[rev-vdW-DF2] amorphous InGaZnO4 with 6.9 OH/nm², band of the bend of OH bonded to two Zn (mixed with the bend of OH bonded to Ga; the higher in wavenumber of 2 such; one mode per cell) at the reacting site before the step O-H* + O-SiH2(NHtBu)* → (O)2SiH2* + tBuNH2 (earlier: SiH2(NHtBu)2 binds at O-H and loses NHtBu as tBuNH2), 1.2 nm² cell (remark: such values missed their lab check in r2SCAN+rVV10; one small patch, and a learned potential made the glass): harmonic wavenumber = 901 cm-1
[LAK on r2SCAN geometries] amorphous Ga-Zn mixed oxide with a molar Ga-to-Zn ratio of 1:2, O atom (bonded to 1 Ga and 2 Zn; 3.20 Å from the defect) at interstitial H (charge -1; as H on metal; nearest metals Zn at 1.6 Å, Zn at 2.0 Å, Zn at 2.4 Å, Ga at 2.5 Å and Ga at 2.9 Å) (remark: such values missed their lab check; a learned potential made the glass; usually not the lowest form at this charge; includes a lasting rearrangement of the glass): quadrupole coupling C_Q of ¹⁷O = -3.78 MHz
[DFT (r2SCAN)] Ta at the Σ19 (331) symmetric tilt boundary about the [1-10] axis in fcc Cu, substituting for Cu 3.3 Å from the boundary plane, one solute atom per 1.11 nm² (remark: this method missed its lab check): segregation energy from a substitutional site in bulk Cu (negative if bound) = -0.10 eV
[RPBE] isolated Ta atom adsorbed at the B-type ledge of Co(0001) (triangular microfacet geometry): distance to the nearest Co atom (at the step's foot) = 2.35 Å, Bader charge (at the step's foot) = 0.77 e, magnitude of its Hirshfeld spin moment (at the step's foot) = 0.81 μB
[LC-ωPBE-D3(BJ)/SMD//B3LYP-D4] the aqueous cleavage of the Si-Si bond of Si(OH)3-Si(OH)3 (a cluster model of silicon) by OH⁻, 3 further explicit waters, etchant at 1 mol/L, associative path (remark: this method missed its lab check): Gibbs energy of the product complex relative to the separated reactants (25 °C) = -142.0 kJ/mol
[r2SCAN+rVV10] fluorinated bixbyite Y2O3(111), with 9.3 F per nm², etch step *YF3 + *O + HF(g) + H2O(g) → *YF3-F + *O-H + H2O(g) (HF splitting its H-F bond over YF3 and O, with H2O as the proton's relay), 1.94 nm² cell (remark: one edge is a state of the slab's back; the surface has many forms, and lower ones may exist): highest occupied level of the slab (before the step, relative to vacuum) = -5.62 eV, lowest unoccupied level of the slab (before the step, relative to vacuum) = -2.05 eV, highest occupied level of the slab (after the step, with any gaseous product gone, relative to vacuum) = -6.13 eV
[HISS] antiferrodistortive SrTiO3, gold-for-titanium substitution, net spin 0 μB at charge +1 and 1 μB at charge 0 (remark: one charge is never the lowest (negative U); depends on the cell's size; may include a distortion of the host itself; such values missed their lab check): emission width at 0 K (hole capture at charge 0) = 0.61 eV
[DD-r2SCAN] MgO, magnesium vacancy, net spin 1 μB at charge -1 and 0 μB at charge -2 (remark: from an extrapolated curve; such barriers missed their lab check, and real ones can be far lower): classical capture barrier from the configuration-coordinate curves (hole capture at charge -2) = 0.17 eV
[ωB97M-V//ωB97X-D3(BJ)] the gas-phase ion-pair formation e⁻ + Sc(NH2)(OEt)2 → Sc(OEt)2⁺ + NH2⁻ + e⁻ (remark: not checked against measurements): thermochemical threshold energy at 0 K = 9.17 eV
[r2SCAN+rVV10] rock salt Al0.67Sc0.33N with Ca on 2.08% of the cation sites and Si on 2.08% of the cation sites, stress-free, one quasi-random Al30Sc16SiCaN48 cell: volume per cation site = 18.90 Å³
[ωB97M-V/SMD//B3LYP-D4] aqueous-phase scission of the aluminum–nitrogen bond in AlCl2(H2O)-NH2 (a molecular model for AlN) by HBr, 3 further explicit waters, etchant at 1 mol/L, its parts already together, a path on which the metal first binds the new group (remark: this method missed its lab check; includes the metal's uptake of water; the metal may hold too few waters): Gibbs energy of the reactant complex relative to the separated reactants (25 °C) = -42.9 kJ/mol, Gibbs energy of the first transition state relative to the separated reactants (Al-Br forms, 25 °C) = -8.7 kJ/mol, Gibbs energy of the intermediate relative to the separated reactants (with the bond whole and a new group other than water on the metal, 25 °C) = -11.8 kJ/mol, Gibbs energy of the second transition state relative to the separated reactants (Al-N breaks and H transfer, 25 °C) = 50.1 kJ/mol, Gibbs energy of the product complex relative to the separated reactants (25 °C) = -9.8 kJ/mol
[hybrid DFT (HSE06)] ferroelectric orthorhombic HfO2, magnesium-for-hafnium substitution next to a lanthanum-for-hafnium substitution, charge 0, spin 1/2, about C1 symmetry, nucleus: Hf with 7 O at 2.05 to 2.22 Å, 2.17 Å from the atom with the most spin (remark: the electron may be partly the host's own; the isotropic part lacks core polarization): isotropic ¹⁷⁷Hf hyperfine coupling a = -16.8 MHz, axial ¹⁷⁷Hf hyperfine coupling b (A∥ = a + 2b) = 0.50 MHz
[transition-state theory on RPBE-D3(0) on r2SCAN+rVV10 geometries] one Br atom on free-standing monolayer 1H-WSe2 with two Se vacancies, one in each face and as close as they can be (remark: not checked against measurements; bonds of the sheet break open; new bonds form within the sheet; an electronic state is unsure; the atom probably desorbs more easily than it passes; rough, by a factor of ten or more; no tunnelling): log10 of the rate of crossing the barrier through the sheet in s⁻¹ (from where it lands, 25 °C) = -43.5, log10 of the rate of crossing the barrier through the sheet in s⁻¹ (from where it lands, 400 °C) = -12.3
[r2SCAN+rVV10] O3 adsorbed on α-cristobalite SiO2(101) with 4.9 NH2 per nm², coverage 0.61 per nm², intact (remark: the surface is metastable, as it has a lower form; at best metastable, as a reacted form is lower in r2SCAN+rVV10): net Bader charge on the adsorbate = -0.18 e, vacuum level shift on adsorption = 0.25 eV
[LAK on r2SCAN geometries] a-In–Ga–Zn–O with cation ratio In:Ga:Zn = 3:1:2, O atom (neighbours Ga at 1.89 Å (which has 4 O), In at 2.10 Å (5 O), In at 2.18 Å (6 O), In at 2.33 Å (5 O); 2.7 Å from the defect) at interstitial H (charge -1; as H on metal; nearest metals In at 1.9 Å, In at 2.0 Å, Zn at 2.3 Å, Zn at 2.8 Å and In at 3.2 Å) (remark: such values missed their lab check; a learned potential made the glass; usually not the lowest form at this charge): quadrupole coupling C_Q of ¹⁷O = 2.56 MHz, field-gradient asymmetry η = 0.89
[DD-PBE0 on HSE06 geometries] monoclinic ZrO2, oxygen vacancy next to a calcium-for-zirconium substitution, charge -1, spin 1/2, on the O site with 3 Zr at a mean 2.09 Å, about C1 symmetry: net spin on all the Ca atoms = 0.11 electrons, net spin on all the O atoms = 0.28 electrons, net spin on all the Zr atoms = 0.61 electrons